CH<sub>2</sub>NH adsorbed on the Ni/Si-terminated NiSi(111) surface was studied in RPBE//rev-vdW-DF2 (remark: the same calculation in rev-vdW-DF2 missed its lab check on binding energies), where its harmonic Gibbs free energy of adsorption at 10 Pa and 200 °C equals -0.30 eV, its harmonic Gibbs free energy of adsorption at 10 Pa and 300 °C equals -0.02 eV and its harmonic Gibbs free energy of adsorption at 10 Pa and 400 °C equals 0.26 eV.
AlMe3 adsorbed on fluorinated hexagonal La2O3(0001), with 15.0 F per nm² (coverage 0.83 per nm², intact) was studied in r²SCAN+rVV10 (remark: not checked against measurements; one of several forms of this termination; counts from the monomer, though the vapour can be largely dimers; the surface is metastable, as it has a lower form), where its binding energy to the surface (negative if bound) equals -1.46 eV.
Within a mean-field microkinetic model on r²SCAN+rVV10//rev-vdW-DF2 (worse than guessing on published processes), thermal ALD of Ir on Ir(111) from Ir(CH2CHCHCH2)Cp, then O2, then H2 (doses: 10 Pa for 2 s then 100 Pa for 10 s then 100 Pa for 10 s, with 5 s purges) (remark: this model missed its lab check; the model has no sink for the precursor's carbon, so any that stays limits growth; self-limited growth) is found to have a net Ir GPC at 200 °C of 0.95 atoms/nm², a net Ir GPC at 300 °C of 1.9 atoms/nm² and a net Ir GPC at 400 °C of 2.0 atoms/nm².
the gas-phase dissociative ionization e⁻ + Si(NMe2) → Si + NMe2⁺ + 2 e⁻ was studied in B2GP-PLYP-D3(BJ)//ωB97X-D3(BJ) (remark: not checked against measurements; a ground state's spin is unsure; the ion is taken intact, though it has a lower isomer), where its thermochemical threshold at 0 K equals 12.75 eV.
the gas-phase oxidative addition Rh(Me-amd)(CO)2 + NH3 → RhH(Me-amd)(NH2)(CO)2 (Me-amd: N,N'-dimethylacetamidinate) was studied in ωB97M-V//ωB97X-D3(BJ), where its Eckart tunnelling correction κ for the highest-energy TS at 100 °C equals 2.9, its Eckart tunnelling correction κ for the highest-energy TS at 200 °C equals 1.9, its Eckart tunnelling correction κ for the highest-energy TS at 300 °C equals 1.5 and its Eckart tunnelling correction κ for the highest-energy TS at 400 °C equals 1.3.
dissociation of H from adsorbed AlH<sub>2</sub>(N(CH<sub>3</sub>)<sub>3</sub>), leaving AlH(N(CH<sub>3</sub>)<sub>3</sub>)* with H* also adsorbed, on the Al/Co-terminated (110) facet of CoAl was studied in RPBE//rev-vdW-DF2, where its transition-state energy relative to the adsorbed reactant equals 0.00 eV.
Ir on In's site in zinc-blende InP in F-43m was studied in r²SCAN+rVV10, where its d<sub>min</sub>(Ir–P), q = +2 equals 2.29 Å, its Ir dopant offset from the lattice site at q = +2 equals 0.05 Å, its d<sub>min</sub>(Ir–P), q = +1 equals 2.30 Å, its Ir dopant offset from the lattice site at q = +1 equals 0.03 Å, its d<sub>min</sub>(Ir–P), q = 0 equals 2.29 Å and its Ir dopant offset from the lattice site at q = 0 equals 0.16 Å.
The reaction SiMe2(nBu)(NMe2) → SiMe2(nBu)* + NMe2* (SiMe2(nBu)(NMe2) = butyl(dimethylamino)dimethylsilane) on a-HfO<sub>2</sub> with a surface OH coverage of 6.7 per nm² (in-plane cell area 1.19 nm², pressure of the gas 10 Pa) was studied in transition-state theory on r²SCAN+rVV10 (remark: this method missed its lab check on sticking probabilities; a lower path may exist; crowded by its periodic images; one patch of a glass that a learned potential made; with estimated vibrations), where its log₁₀ of the Arrhenius prefactor for the surface reaction starting from the adsorbed state, in s⁻¹, at 250 °C equals 11.9 and its log10 of the first-order rate constant for reaction of the adsorbed species, in s⁻¹, at 250 °C equals -4.8.
The band of the twist of SiH2 bonded to C and Ge (mixed with the rock of CH3 bonded to Si; one mode per cell) at the reacting site after the step SiH3CH3(g) → SiH2CH3* + H* (at neighbouring atoms of two dimers in one row (bare Ge and bare Ge)) on clean Si(001)-2×1 (2.4 nm² cell) was studied in rev-vdW-DF2 (remark: the product may have lower forms), where its harmonic frequency ω equals 582 cm^-1.
O at an interstitial site in amorphous In-Ga-Zn oxide (In:Ga:Zn = 1:2:1 at. ratio) was studied in HSE06 (remark: a learned potential made the glass; not checked against measurements, and a related check on crystals missed), where its standard deviation of the ε(0/-2) transition level across defect sites equals 0.22 eV and its std. dev. among sites of the 0/-2 transition energy level w.r.t. the VBM equals 0.27 eV.
Within HSE06 on r²SCAN geometries, an O atom (bonded to 2 In and 1 Ga at 1.98 to 2.10 Å) in amorphous In-Ga-Zn oxide (In:Ga:Zn = 2:2:1) (defect-free, quenched sample 2) (remark: such values missed their lab check; a learned potential made the glass) is found to have a C_Q (e²qQ/h) of ¹⁷O of 5.95 MHz.
Within HSE06, the point defect Na<sub>Hf</sub> in triclinic HfO<sub>4</sub>Zr in P-1 (ordered alloy) is found to have a d<sub>min</sub>(Na–O), q = -3 of 2.19 Å and a Na dopant offset from the lattice site at q = -3 of 0.07 Å.
Within rev-vdW-DF2, an ordered monolayer of the aminosilane C10H17NSi (O-H* + R-SiMe2(NMe2) → O-SiMe2R* + HNMe2, R = phenyl) on hydroxylated α-Al<sub>2</sub>O<sub>3</sub>(0001) (15.3 bridging OH/nm²) (remark: not checked against measurements; a small difference, which magnifies errors) is found to have an energy change per molecule added on taking the packing density from 2.04 to 2.56 per nm² (negative if energy is released) of 1.0 eV.
Within ωB97M-V/SMD//B3LYP-D4, In–Sb bond scission in In(OH)<sub>2</sub>(H<sub>2</sub>O)-SbH<sub>2</sub>, a molecular model of InSb, via acidic hydrolysis with H<sub>3</sub>O⁺ in water (hydrolysis in 1 M etchant with 3 extra explicit solvent waters) (remark: this method missed its lab check; the metal has fewer neighbors than in many solids, so may react far more easily than its film; the metal may hold too few waters; ωB97M-V's barriers on metals are below measured ones) is found to have a gas-phase electronic contribution to the activation free energy at 25 °C of 189.8 kJ/mol, a continuum solvation contribution to ΔG‡ at 25 °C of -45.4 kJ/mol, a ΔZPVE term in ΔG‡ (25 °C) of -20.4 kJ/mol, a thermal enthalpy correction to ΔG‡ (excluding ZPE) at 25 °C of -0.1 kJ/mol and a −TΔS‡ at 25 °C of 0.6 kJ/mol.
CHCHC adsorbed on (100)-oriented CoSi with Co/Si termination after predeposition of 16.2 Si atoms/nm² (cell cross-section 1.17 nm^2) was studied in rev-vdW-DF2 (remark: this method missed its lab check on clean surfaces; the surface itself rearranges; the layer rearranges into a lower form than its reference; the layer is metastable), where its formation energy referenced to gas-phase CH<sub>4</sub> and H<sub>2</sub> equals 2.84 eV and its change in adsorption energy relative to the clean surface (positive = weaker binding) equals -0.86 eV.
A Ga atom (bonded to 4 O; 3.74 Å from the defect) at an O vacancy holding two H (charge 0; as two H on metals; the missing O was bonded to 3 In and 1 Zn; nearest metals In at 1.8 Å, Zn at 2.0 Å, In at 2.2 Å, In at 2.6 Å and Ga at 3.5 Å) in amorphous InGaZnO4 was studied in LAK on r²SCAN geometries (remark: such values missed their lab check; a learned potential made the glass; includes a lasting rearrangement of the glass), where its NQCC C_Q for Ga-71 equals -25.4 MHz.
Within RPBE//r²SCAN+rVV10, the reaction O-H* + Hf(MeCp)2Me(OMe) → O-Hf(MeCp)2(OMe)* + CH4 (first ligand exchange) on α-cristobalite SiO<sub>2</sub>(101) with 4.9 single Si-OH groups per nm² (periodic surface cell, 1.63 nm²) (remark: r2SCAN+rVV10 missed its lab check on barriers; a higher saddle may lie on the way) is found to have an activation barrier from the adsorbed state of 0.94 eV, a ΔE<sub>TS</sub> with reactants at infinite separation as reference of 1.21 eV, a backward barrier from the adsorbed products of 2.29 eV and an overall energy barrier including desorption (largest rise from any state to a later one) of 1.21 eV.
Within PBEsol ΔSCF on r²SCAN+rVV10 geometries, a C atom (bonded to N and 2 C) of intact adsorbed aniline on hydroxylated w-ZnO(0001) with a bridging OH coverage of 5.6 nm⁻² (adsorbate coverage of 0.92 per nm²) (remark: not checked against measurements; the slab has an unscreened polarization field; a bond of the surface opens) is found to have a C 1s core-level shift (CLS) referenced to C bonded to N and 2 C atoms in gas-phase PhNH2 of -1.69 eV.
The etch step (*Ge)3GeH + HF(g) → (*Ge)2GeHF + *GeH (HF breaking the Ge-Ge back bond) on Ge(111), with one H on each top Ge atom (1.25 nm² cell) was studied in r²SCAN+rVV10 (remark: not checked against measurements), where its initial-state adsorption energy E<sub>ad</sub> (negative for binding) equals -0.16 eV and its product energy minus the sum of the isolated reactant energies equals 0.58 eV.
Within r²SCAN+rVV10, bare Ru(0001) following hydrogen adsorption, 11.9 × 10¹⁴ cm⁻² H added (0.76 nm^2 surface supercell) is found to have a n<sub>bb</sub>,broken per simulation cell of 0.0.
Within optB88-vdW//r²SCAN+rVV10, isopropoxodimethylaluminium adsorbed on H/O/TiN(111) with a full O layer on the next-layer N sites and an H:O ratio of 1:3, H sitting on O (simulation cell cross-section 0.93 nm²) (remark: not checked against measurements) is found to have a molecular adsorption energy, E(surface + molecule) − E(surface) − E(molecule) of -0.81 eV.
Within rev-vdW-DF2, CH-covered W(110) (cell cross-section 1.14 nm^2) is found to have an eΦ at an adsorbate coverage of 14.1 per nm² of 4.33 eV and a mean Bader partial charge summed over each adsorbate, at 14.1 adsorbates per square nanometer of -0.85 e.
Within r2SCAN, an In atom (bonded to 5 O; to 6 O without the defect; 2.46 Å from the defect) at an O vacancy holding one H (charge -1; as H on metal; the missing O was bonded to 2 In, 1 Ga and 1 Zn; nearest metals Zn at 1.8 Å, In at 1.8 Å, Zn at 2.5 Å, In at 2.7 Å and In at 3.5 Å) in amorphous In-Ga-Zn oxide (In:Ga:Zn = 4:1:1) (remark: not checked against measurements; a learned potential made the glass; it may ionize in a larger cell; metals trap two of the electrons, and in HSE06 such forms are almost never as stable as charge +1; without the cell's charged background, about 0.2 eV higher per unit of positive charge; with the core hole its sign may differ) is found to have an In 1s BE shift (initial state only) vs. mean In BE of the defect-free film of -0.18 eV and an initial-state In 1s core-level shift (CLS) from the same atom's binding energy in the pristine structure of -0.01 eV.
Within r²SCAN+rVV10//rev-vdW-DF2, the splitting of surface-bound SiH<sub>2</sub>F<sub>2</sub> into surface-bound SiH<sub>2</sub>F and one fluorine adatom on the molybdenum/silicon-terminated (110) face of tetragonal MoSi<sub>2</sub> (remark: not checked against measurements) is found to have a Δ<sub>r</sub>E for separately adsorbed species of 0.61 eV.